compound & symmetry & system & functional & result & measured \\
\hline
cubic perovskite SrNbO3 & - & - & DFT (r2SCAN) & theoretical VBM–CBM gap 0.00 eV & - \\
RbNa2Bi & No. 225 & - & r2SCAN+rVV10 & magnetic moment 0.00 Bohr magnetons per atom & - \\
LiMnPO4 & Pnma & element: Li & hybrid DFT (HSE06) & mean voltage for removing all the Li, by HSE06 3.67 V & - \\
perovskite LiEuH3 & - & - & DFT (r2SCAN) & formation energy from the elements -0.60 eV/atom & - \\
rutile GeO2 & P42/mnm & share: 33.5 & HSE06's form, relaxed & hole self-trapping energy E_ST from hybrid-DFT relaxation 0.05 eV; depth of the STH level after hybrid-functional relaxation 1.53 eV & - \\
InSb & - & - & r2SCAN+rVV10 & ρ_calc 5.67 g cm⁻³; formation energy with respect to competing phases -183 meV per atom; crystal binding energy relative to isolated atoms 2.92 eV/atom & density 5.78 g/cm³ (cubic), cohesive energy 523 kJ/mol, or 2.71 eV per atom (298 K, enthalpy of atomization at 25 C) \\
ZnO & - & N(O) defect & r2SCAN, against HSE06's band edges & donor energy level below the bottom of the conduction band 1.72 eV; acceptor ionization energy ΔE_A from the valence band edge 1.67 eV; depth of the deepest CTL from the closest band edge 0.86 eV & - \\
GaSb & - & - & r2SCAN+rVV10 & formation energy from the elements -0.21 eV/atom & formation enthalpy -44 kJ/mol (zincblende, 298 K) \\
zinc-blende ZnSe & F-43m & - & DFT (r2SCAN) & formation energy from the elements -0.85 eV/atom & formation enthalpy -0.846 eV/atom \\
rhombohedral CsGeCl3 & No. 160 & - & DFT (r2SCAN) & a_cubic (r2SCAN) 5.277 Å; wavenumber of the lowest-lying polar optical mode with the r2SCAN meta-GGA -159 cm⁻¹, negative if imaginary; depth of the deepest polar potential well (r2SCAN) 163.8 meV per formula unit; polarization at the double-well minimum (r2SCAN) 32.8 μC/cm2; polar-mode effective charge (r2SCAN) 7.13 e & - \\
AlN & - & O(N) defect & r2SCAN, against HSE06's band edges & donor energy level below the bottom of the conduction band 0.35 eV; acceptor ionization energy ΔE_A from the valence band edge 5.25 eV; depth of the deepest CTL from the closest band edge 0.35 eV & - \\
MgZn2O3 & No. 160 & - & DFT (r2SCAN) & ρ_calc 4.76 g cm⁻³; formation energy with respect to competing phases 40 meV per atom; crystal binding energy relative to isolated atoms 4.24 eV/atom & - \\
RbPdF3 & No. 221 & - & DFT-PBEsol & energy needed to transfer an electron from one ion to another, normalized by its orbitals' broadening from hopping 2.14 & - \\
cubic SrMoO3 & - & - & DFT-PBEsol & energy needed to transfer an electron from one ion to another, normalized by its orbitals' broadening from hopping 0.62 & - \\
Pb3Bi & Pm-3m & mu star: 0.09 & PBEsol, with the coupling to phonons & electronic heat capacity coefficient γ_el 12.83 mJ/(mol K²) & - \\
LiEuN & No. 131 & - & DFT (r2SCAN) & ρ_calc 5.82 g cm⁻³; formation energy with respect to competing phases 21 meV per atom; crystal binding energy relative to isolated atoms 3.62 eV/atom; N(E_F) 0.25 per eV per atom & - \\
ordered Mg0.75Zn0.25O & No. 139 & - & DFT (r2SCAN) & m*_e along the lightest axis 0.33 m₀; effective electron mass m_n* in the direction of largest mass 0.36 m₀; electron density-of-states effective mass 0.34 m₀; CB to CB+1 separation ΔE at the CBM k-point 4.75 eV; smallest vertical gap to the next band up among states near the conduction band edge 4.62 eV; minimum eigenvalue of the hole effective-mass tensor 0.57 m₀ & - \\
ordered Mg0.5Zn0.5S & No. 115 & - & DFT (r2SCAN) & formation energy from the elements -1.30 eV/atom & - \\
Pb2Bi & Immm & - & DFT (r2SCAN) & formation energy from the elements 0.07 eV/atom & - \\
KMoO3 & Pm-3m & wavelength: 1064, thickness: 10 & DFT (r2SCAN) & b* value 35; C* value in CIELAB colour space 77; solar-weighted absorptance of a planar surface 36 %; T_vis (10 nm film) 97 %; width of the hyperbolic energy window 0.00 eV & - \\
B3 BeTe & - & start: r²SCAN & GW (G₀W₀@r2SCAN) & theoretical VBM–CBM gap 3.26 eV & band gap 2.8 eV \\
Ga4As3P & P-43m & - & DFT (r2SCAN) & formation energy from the elements -0.47 eV/atom & - \\
SiF4 & No. 217 & - & r2SCAN+rVV10 & solid's zero-point energy above the free molecule's 2.6 kJ/mol; entropy of sublimation at 150 K and 1 bar 165 J/(K mol) & - \\
GaP & - & gap: name G₀W₀ from r²SCAN gap 2.419 direct_gap 2.902, wavelength: 589 & DFT (r2SCAN) & linear absorption coefficient at a wavelength of 589 nm 0.00 per μm; theoretical Kane parameter E_p for the transition across the lowest direct bandgap 16.88 eV & - \\